DFT results

1. SbAsSe₄ [P3̄m1, no. 164]: r2SCAN+rVV10 enthalpy of formation -0.08 eV/atom
2. Zn2InSbN4 [I-4]: r²SCAN rigidity modulus 66 GPa, Young modulus 171 GPa